DFT results

A neutral Se interstitial (Se_i) in monoclinic scandium(III) selenide in #15 (30-atom cell) was studied in HSE06, where its calculated largest spacing between adjacent energy levels near the Fermi level equals 1.440 eV and its calculated energy gap between occupied and unoccupied states equals 1.440 eV. When undoped Sc2Se3 (Fddd) is measured, the band gap is 2.13 eV. Within PBEsol, orthorhombic ZrNi6Pt2 in #71 is found to have a calculated band-gap energy of 0.00 eV. Within HSE06, tetragonal BaLaFeO4(100) surface in #107 (9.4 Å film) (remark: doubtful) is found to have an electron affinity (EA) of 2.29 eV. Ta3WC3 in R3m was studied in PBEsol, where its bulk elastic modulus equals 315 GPa. Within HSE06, a neutral missing Hf atom (v_Hf) in trigonal HfMoN in #156 (27-atom cell, from the pure elements) (remark: doubtful: it includes the strain energy of another functional's geometry) is found to have a defect formation energy of 3.81 eV. Within PBEsol, trigonal YCuSe2(11-20) surface in #156 (8.1 Å film) is found to have a calculated smallest direct gap of 1.509 eV. Within HSE06, tetragonal Zr3Te in #123 is found to have a calculated band-gap energy of 0.00 eV. tetragonal K4H3F(100) surface in #139 (8.2 Å film) was studied in r2SCAN, where its ionization potential equals 3.95 eV.